HSE06+D3 predicts that MnGeTeO6 (space group P-31c) has a net spin moment of 0.00 μB per atom.
r²SCAN+rVV10 predicts that Mg2Cd3S5 (space group C2) has a compression modulus of 62 GPa.
r2SCAN predicts that Sc2Mn3Ru (space group P6_3/mmc) (remark: the magnetic order is undecided) has an energy of the lowest non-ferromagnetic order relative to the ferromagnetic state of -226 meV per magnetic atom.
r2SCAN predicts that Ir2VO6 (space group P42/mnm) has a maximum atomic magnetic moment μ_max of 0.94 Bohr magnetons, a saturation magnetic polarisation J_s of 0.00 T and an energy of the lowest non-ferromagnetic order relative to the ferromagnetic state of -6 meV per magnetic atom.
r²SCAN+U predicts that LaMnRhO4 (space group P-1) has a theoretical density of 7.16 g/cc and a N(E_F) of 0.151 per eV per atom.
r²SCAN+U gives KSrLaTi2ReO9 (space group P3c1) a theoretical minimum direct band gap of 0.71 eV.
r2SCAN gives MnAl3Ge (space group Pmm2) an average volume per atom of 16.7 A^3/atom.
r2SCAN gives Ag2Th2N2TeSe (space group R3m) an average volume per atom of 21.5 A^3/atom.